DFT results

Q: What does PET-OMat-S (machine-learned potential) give for wurtzite SiGe?
A: The B_0 is 72 GPa.